First-principles data

| Compound | Symmetry | Theory | Remark | Electron effective mass [m0] |
|---|---|---|---|---|
| YLuH$_4$S$_4$Cl$_2$ | Pm | BEEF-vdW | - | 0.86 |
| RaIn$_2$H$_6$ | R3m | HSE | - | 0.53 |
| Pb$_7$S$_5$Se$_2$ | R-3m | LDA | doubtful: the gap is so narrow that the bands may be inverted | 0.12 |
| Zn$_4$AlGa$_3$P$_4$O$_4$ | P1 | r²SCAN | - | 0.20 |
| Ba$_3$Mg$_2$Cu$_2$As$_4$ | P-3m1 | r²SCAN | - | 0.66 |
| GaSc$_2$AlN$_4$ | Cm | GGA-PBEsol | - | 0.39 |
| AsTeCl | P6$_3$mc | LDA | - | 0.17 |
| Pb$_3$Cd$_2$S$_3$Te$_2$ | R3m | GGA-PBEsol | - | 0.21 |
| Cs2PbCl6 | P-3m1 | GGA-PBEsol | - | 0.60 |
| ordered In$_{0.2}$Ga$_{0.8}$As | I-4 | r²SCAN | - | 0.04 |
| Cu$_3$TaS$_3$Te | R3m | rev-vdW-DF2 | - | 1.23 |
| Na6S2Se | I4/mmm | GGA-PBEsol | - | 0.26 |
| Mg5STe4 | Imm2 | GGA-PBEsol | - | 0.20 |
| Zn$_2$Si$_2$P$_3$Sb | C2 | mTASK | doubtful | 0.33 |
| CsBaBr$_3$ | Pnma | GGA-PBEsol | - | 0.35 |
| Sc3BiSe4Cl4 | Cm | r²SCAN+D3(BJ) | - | 0.97 |
| Cu$_2$Al$_2$SeS$_3$ | C2 | r²SCAN | - | 0.25 |
| LuGaO$_3$ | R-3c | r²SCAN | - | 0.40 |
| SrCa$_3$N$_2$F$_2$ | R-3m | GGA-PBEsol | - | 0.39 |
| LuSnSbTe$_4$ | R3m | r²SCAN+rVV10 | - | 0.23 |
| Li$_4$AgNI$_2$ | Immm | r²SCAN | - | 0.28 |
| AgGaSe$_2$O$_8$ | C2/m | r²SCAN | - | 0.42 |
| Rb$_2$NaKH$_4$ | Cmmm | r²SCAN | - | 0.52 |
| SrZrPb$_2$O$_7$ | C2 | optB88-vdW | - | 0.36 |